When the second transition state for cleavage of the Ga–P bond in the GaP cluster model Ga(OH)2(H2O)-PH2 by OH⁻ in water (4 further explicit waters, etchant at 1 mol/L, hydrolysis; at this point: H transfer) is calculated with B3LYP-D4/C-PCM, the length of the Ga–P bond to the leaving group is 4.048 Å and the absolute value of the imaginary frequency is 801 cm-1.
When the intermediate formed during Ga–P scission of Ga(OH)2(H2O)-PH2 (GaP model cluster) by OH⁻ in water (2 further explicit waters, etchant at 1 mol/L, hydrolysis; at this point: with the bond broken and no new group other than water on the metal) is calculated with B3LYP-D4/C-PCM, the length of the Ga–P bond to the leaving group is 4.013 Å.
When the first intermediate in the aqueous oxidation of the Ga-P bond of GaCl2(H2O)-PH2 (a cluster model of GaP) by H2O2 (3 further explicit waters, etchant at 1 mol/L, multistep oxidation; at this point: with the bond whole and no new group other than water on the metal after the oxidant has split) is calculated with B3LYP-D4/C-PCM, the length of the Ga–P bond to the leaving group is 2.369 Å.